Rh2Mg4GeSi (#187) / r²SCAN / resistivity times mean free path along worst axis 196 ×10⁻¹⁶ Ω m²
GaCuPd3 (#63) / r²SCAN / resistivity times mean free path along worst axis 14.9 ×10⁻¹⁶ Ω m²
SnCuCo2Ge (#51) / r²SCAN / resistivity times mean free path along worst axis 26.6 ×10⁻¹⁶ Ω m² / spin polarisation of current 20 %
Ni12Sc2P7 (#174) / r²SCAN / resistivity times mean free path along worst axis 59.5 ×10⁻¹⁶ Ω m²
GaRh5Zr2 (#55) / r²SCAN / resistivity times mean free path along worst axis 25.6 ×10⁻¹⁶ Ω m²
GaPd8Sb2 (#12) / r²SCAN / resistivity times mean free path along worst axis 20.3 ×10⁻¹⁶ Ω m²
La5Ni2Si (I4/mcm) / r²SCAN / resistivity times mean free path along worst axis 47.5 ×10⁻¹⁶ Ω m²
AuZn4Ga (Imma) / r²SCAN / resistivity times mean free path along worst axis 17.4 ×10⁻¹⁶ Ω m²
ScCuKS3 (#11) / r²SCAN / resistivity times mean free path along worst axis 157 ×10⁻¹⁶ Ω m²
MgNiZn11 (C2/m) / r²SCAN / resistivity times mean free path along worst axis 13.7 ×10⁻¹⁶ Ω m²
Zn9Pd2Ba3 (#71) / r²SCAN / resistivity times mean free path along worst axis 27.6 ×10⁻¹⁶ Ω m²
Zr4SiC2Sb (#187) / r²SCAN / resistivity times mean free path along worst axis 22.2 ×10⁻¹⁶ Ω m²
Fe12Zr2As7 (#6) / r²SCAN / resistivity times mean free path along worst axis 63.3 ×10⁻¹⁶ Ω m² / spin polarisation of current -44 %
Zn16RuLa2 (#160) / r²SCAN / resistivity times mean free path along worst axis 25.1 ×10⁻¹⁶ Ω m²
Mg4PdZn2 (R-3m) / r²SCAN / resistivity times mean free path along worst axis 15.5 ×10⁻¹⁶ Ω m²
PdPrSb (#194) / r²SCAN / resistivity times mean free path along worst axis 111 ×10⁻¹⁶ Ω m²